DFT results

CH$_2$C(O)CHC(CH)O + O → CH$_2$C(O)CHC(C)O + OH reaction with all species adsorbed on Ru(0001) | r2SCAN+rVV10//rev-vdW-DF2 (remark: the same calculation in rev-vdW-DF2 missed its lab check) | activation barrier from the separately adsorbed reactants 1.59 eV
gas-phase reaction Hf(CH3)2Cp2 + cyclo[OSiH2OSiH2OSiH2] → Hf(OSiH2OSiH2OSiH2(cyclo[CHCHCHCHCH]))(CH3)2Cp, second reactant: a molecular model of a siloxane ring of three Si; surface modeled: silica | PW6B95-D3(BJ)//ωB97X-D3(BJ) (remark: not checked against measurements) | reaction enthalpy at 298 K 56.2 kJ/mol